Calculations on AlScMgCa2SiO8 (102) in P2_1/m with r²SCAN yield a specific surface energy of 1.50 J/m².
Calculations on the (310) surface of Hf5As4 in I4/m with r²SCAN yield a specific surface energy of 0.71 J/m².
Calculations on the (111) surface of Zr2VAl3 in Cmcm with r²SCAN yield a specific surface energy of 2.00 J/m².
With LDA, we obtain for Ni3Co3GeP2 (11-21) in P-62m (no spin) a specific surface energy of 2.03 J/m².
Calculations on Pd4Sb (02-21) in R-3m with r²SCAN yield a specific surface energy of 1.14 J/m².
Calculations on CoFe2Mn (101) in I4/mmm with r²SCAN yield a specific surface energy of 2.50 J/m².
With r2SCAN+U+rVV10, we obtain for a (001) slab of CuCrO4 (cupric chromate) in P-1 a specific surface energy of 0.23 J/m².
Calculations on ZrLa2PbO7 (011) in Imma with r²SCAN (remark: may be polar) yield a specific surface energy of 1.09 J/m².
With r2SCAN+rVV10, we obtain for hexagonal GaYO3 (11-20) in P6_3cm a specific surface energy of 1.08 J/m².
With r²SCAN, we obtain for VNbZr2Si2 (111) in P-4m2 a specific surface energy of 2.17 J/m².
Calculations on SnLa (001) in Cmcm with r²SCAN yield a specific surface energy of 0.80 J/m².
Calculations on α-copper(II) metavanadate (01-1) in P-1 with r2SCAN+U+rVV10 yield a specific surface energy of 0.68 J/m².
With r2SCAN+rVV10, we obtain for the (310) surface of zircon-type LuVO4 in I41/amd a specific surface energy of 1.03 J/m².
Calculations on Ti2Ge2F15 (11-20) in P3 with r2SCAN+U+rVV10 (remark: perhaps lowered by a distortion) yield a specific surface energy of 0.16 J/m².
With r²SCAN, we obtain for the (20-21) surface of Al4W3N8 in P63/mmc a specific surface energy of 2.11 J/m².
Calculations on the (101) surface of AgZnAuSiS4 in I-4 with r2SCAN+rVV10 (remark: perhaps lowered by a distortion) yield a specific surface energy of 0.50 J/m².
Calculations on a (001) slab of BeF2 (beryllium difluoride) in P-1 with r2SCAN+rVV10 yield a specific surface energy of 0.52 J/m².
Calculations on Ti7Au2N6 (0001) in P-3m1 with r²SCAN yield a specific surface energy of 0.99 J/m².
Calculations on the (010) surface of LiVSiO4 in Pnma with r²SCAN (remark: may be polar) yield a specific surface energy of 1.18 J/m².
Calculations on Zr2CsN3 (103) in I4/mmm with r²SCAN (remark: may be polar) yield a specific surface energy of 1.81 J/m².
With r2SCAN+rVV10, we obtain for the (331) surface of Li2PtSn in F-43m a specific surface energy of 1.07 J/m².
Calculations on the (111) surface of La4IrO7 in C2/m with r²SCAN yield a specific surface energy of 0.88 J/m².
Calculations on the (001) surface of In2SnSe in I-42d with r2SCAN+rVV10 yield a specific surface energy of 0.59 J/m².
Calculations on VTaK2N4 (011) in Pbca with r²SCAN (remark: may be polar) yield a specific surface energy of 1.48 J/m².
Calculations on X2-scandium monosilicate (110) with r²SCAN yield a specific surface energy of 1.17 J/m².
With r2SCAN+rVV10, we obtain for the (001) surface of Cs2Sc4O7 in Cmc21 a specific surface energy of 0.45 J/m².
With r²SCAN, we obtain for BiSc3B4O12 (01-12) in R32 a specific surface energy of 1.10 J/m².
With r2SCAN+rVV10, we obtain for a (100) slab of Sb(N3)3 (antimony(III) azide) in P-1 a specific surface energy of 0.18 J/m².
Calculations on a (11-21) slab of ZnTa2O6 (zinc tantalate) in P321 with r²SCAN yield a specific surface energy of 1.01 J/m².
With r2SCAN+rVV10, we obtain for In4HgTe2Se (10-1) in P2/m a specific surface energy of 0.40 J/m².
With r2SCAN+rVV10, we obtain for GaSCl (0001) in R3m (remark: may be polar) a specific surface energy of 0.20 J/m².
Calculations on Ta36MgSi17C18 (10-11) in P-6m2 with r²SCAN yield a specific surface energy of 2.31 J/m².